Computed values

Q: What does rev-vdW-DF2//r2SCAN+rVV10 give for the reaction Si-O-H* + AlMe3 → Si-O-AlMe2* + CH4 (next cycle's ligand exchange; following O-H* + SiCl4 → O-SiCl3* + HCl and then O-SiCl3* + H2O → O-SiCl2(OH)* + HCl and then O-SiCl2(OH)* + H2O → O-SiCl(OH)2* + HCl and then O-SiCl(OH)2* + H2O → O-Si(OH)3* + HCl; the grafted Si is bonded to one O of the surface) on SiO₂(101) (α-cristobalite, 4.9 single silanols/nm²) (1.63 nm² surface cell) (remark: not checked against measurements)?
A: The adsorption energy before reaction (negative if bound) is -1.07 eV, the reaction energy (from the separated reactants to the separated products) is -2.01 eV, the reaction energy (from the separated reactants to the separated products, at the best site found) is -2.50 eV, the reaction energy (from the separated reactants to the adsorbed products, before desorption) is -2.14 eV and the desorption energy of the gaseous product is 0.13 eV.

Q: What does r2SCAN+rVV10 give for the reaction Sb(CH3)3(g) → Sb(CH3)2* + CH3* (dissociative adsorption; Sb(CH3)2 goes to the Si rest atom and CH3 to the Si adatom) at an adatom and the nearest rest atom (bare Si and bare Si) on clean silicon (111) surface with a 2×2 array of adatoms (surface cell area 1.54 nm²) (remark: not checked against measurements; the path was followed in a higher electronic state; the surface has already gained unpaired spins)?
A: The adsorption energy before reaction (negative if bound) is -1.14 eV.